Simulation summary

| Formula | Case | Method | Remark | Iridium-fluorine distance in the transition-state geometry, for the bond that forms [Å] | r(Ir-F) at the TS, bond broken [Å] | Lower bound on the imaginary-mode wavenumber of the transition state [cm-1] |
|---|---|---|---|---|---|---|
| F-covered Ir(111) (1.0 F atoms per nm² on the terrace) | etch step *IrF4 + *F → IrF5(g) (the Ir is an adatom, and takes F from the terrace), 1.02 nm² supercell | r²SCAN+rVV10 | other bonds change too | 2.53 | 1.98 | 179 |